c-elemental silicon, Mn at an interstitial site next to B on a lattice site (Mnᵢ–B_Si), charge +1, spin 5/2, about C3v symmetry, nucleus: Si with 4 Si at 2.35 to 2.47 Å and 1 Mn at 2.48 Å, 2.48 Å from the atom with the most spin, mean of 3 alike by DD-PBE0 on HSE06 geometries → net spin on the atom (in its Voronoi cell) 0.092 electrons
4H-SiC in P63mc, interstitial W, 4H polytype, charge +3, spin 1/2, about Cs symmetry, nucleus: Si with 4 C at 1.77 to 2.04 Å and 1 W at 2.33 Å, 2.33 Å from the atom with the most spin, mean of 2 alike by HSE06 hybrid DFT → net spin on the atom (in its Voronoi cell) 0.032 electrons, net s spin on the atom (in its PAW sphere) -0.002 electrons, net d spin on the atom (in its PAW sphere) 0.016 electrons
monoclinic hafnium(IV) oxide, Fe at an interstitial site (Feᵢ), charge +3, spin 3/2, about Ci symmetry, nucleus: Hf with 7 O at 2.03 to 2.23 Å, 3.01 Å from the atom with the most spin, mean of 2 alike by DD-PBE0 on HSE06 geometries → net spin on the atom (in its Voronoi cell) 0.001 electrons